Simulation summary

## Ge–Sn oxidation reaction between HO2⁻ and the GeF3–SnH3 molecular cluster model of GeSn in aqueous solution, stepwise oxidative pathway, 1 M etchant, 3 added explicit waters
LC-ωPBE-D3(BJ)/SMD//B3LYP-D4 results
remark: this method missed its lab check
Gibbs energy of the fourth intermediate relative to the separated reactants (with the bond broken and nothing in its place, 25 °C): -25.1 kJ/mol
Gibbs energy of the fifth transition state relative to the separated reactants (Ge-O forms, O-O breaks and H transfer, 25 °C): 70.6 kJ/mol
ΔG of the product complex vs. separated reactants (25 °C): -420.9 kJ mol⁻¹

## Si–N bond-breaking reaction with two HF in aqueous etching of SiCN, modeled by the Si(CH3)(NH2)2-NHSiH3 cluster, explicit solvation by 3 extra waters, 1 molar etchant in preassociated form, associative channel
ωB97M-V/SMD//B3LYP-D4 results
remark: this method missed its lab check
ΔG(INT4) vs. separated reactants (adduct, 25 °C): -56.4 kJ mol⁻¹
Gibbs energy of the hydrogen-transfer transition state TS5 referenced to infinitely separated reactants at 25 °C: -46.3 kJ mol⁻¹
G_rel of the 5th intermediate (adduct, T = 25 °C, referenced to separated reactants): -49.3 kJ mol⁻¹
Gibbs free energy of TS6 (Si-N bond cleavage) relative to the separated reactants at 25 °C: -46.2 kJ mol⁻¹
ΔG of the product complex vs. separated reactants (25 °C): -105.6 kJ mol⁻¹

## rupture of the Si–N linkage upon OH⁻ attack on Si(NH2)(OH)2–NH2 (a molecular model of silicon nitride) in aqueous media, 1 M etchant, 3 more waters treated explicitly, associative channel
DLPNO-CCSD(T)/CBS//B3LYP-D4 plus ωB97M-V/SMD solvation results
remark: this method missed its lab check
ΔG(INT4) vs. separated reactants (adduct, 25 °C): 5.4 kJ mol⁻¹
TS4 Gibbs energy ΔG referenced to the separate reactants at 25 °C (Si–N bond rupture): 7.6 kJ mol⁻¹